{"compound": "monoclinic AgRhTi", "space_group": "C2/c", "method": "SG4", "density of states within about 0.2 eV of the Fermi level [states/eV per atom]": 0.521}
{"compound": "rhombohedral Ac2H4S", "space_group": "R-3m", "method": "DFT-LDA", "bulk modulus [GPa]": 74}
{"compound": "chalcopyrite copper aluminum disulfide", "system": "under an applied pressure of 4 GPa", "method": "HSE06 hybrid DFT", "calculated band gap [eV]": 3.1, "expt.": "CuAlS2 (chalcopyrite, I-42d) at ambient pressure: band gap = 3.5 eV (direct)"}
{"compound": "hexagonal AsAuCa", "space_group": "P63mc", "method": "BEEF-vdW", "lowest optical phonon at the zone centre (negative if imaginary) [cm⁻¹]": 16.72}